Computed values

According to rev-vdW-DF2, HfTiTa2Si8 (P2) (+2.25% shear strain between [001] and [010]) has a density of states within about 0.4 eV of the Fermi level of 0.282 states/eV per atom, an energy relative to the unstrained cell of 2.334 meV/atom and a shear stress of 2.204 GPa.
At the AM05 level, Fe2TeS6 (P42/mnm) (at 15 GPa) shows a density of states within about 0.4 eV of the Fermi level of 0.660 states/eV per atom, a spin polarisation near the Fermi level of -10.69 % and a largest spin moment on one atom of 0.995 μB.
According to r2SCAN, InB6N4Sb3 (Imm2) has a density of states within about 0.4 eV of the Fermi level of 0.130 states/eV per atom.
According to r2SCAN, Ti4GaC3 (P63/mmc) (+2% biaxial strain in the (0001) plane, other dimensions held) has a density of states within about 0.4 eV of the Fermi level of 0.248 states/eV per atom, an energy relative to the unstrained cell of 14.08 meV/atom and a mean in-plane stress, positive in tension of 9.196 GPa.
At the TM level, AlTaK2O6 (P4/mmm) (ordering with P4/mmm symmetry, 67% of pairs unlike) shows a density of states within about 0.4 eV of the Fermi level of 0.639 states/eV per atom.
According to TM, CrAu2 (Pnma) (remark: not the ground state) has a density of states within about 0.4 eV of the Fermi level of 0.768 states/eV per atom, a spin polarisation near the Fermi level of 44.96 % and a largest spin moment on one atom of 3.573 μB.
According to r2SCAN, GaRuMn2 (P4/mmm) (P = 8 GPa) has a density of states within about 0.4 eV of the Fermi level of 0.456 states/eV per atom and a largest spin moment on one atom of 3.487 μB.
According to LDA, InCu6O8 (Fm-3m) has a density of states within about 0.4 eV of the Fermi level of 0.455 states/eV per atom.
At the PBEsol level, W2Zr (P6_3/mmc) shows a density of states within about 0.4 eV of the Fermi level of 0.584 states/eV per atom, a shear modulus (Hill average) of 85.76 GPa, a Young's modulus (Hill average) of 228.3 GPa, an elastic constant C11 of 358.7 GPa, an elastic constant C12 of 162.5 GPa and an elastic constant C13 of 159.0 GPa.
At the r²SCAN+SOC level, W3NbSe5Te3 (P3m1) shows a density of states within about 0.4 eV of the Fermi level of 0.251 states/eV per atom.
According to r2SCAN, Pb2Si6C7Ge (R3m) (same cell size and shape as Sn2Si6C7Ge) has a density of states within about 0.4 eV of the Fermi level of 0.090 states/eV per atom.
According to LDA, W2Pd2AgAu (Imma) has a density of states within about 0.4 eV of the Fermi level of 0.460 states/eV per atom.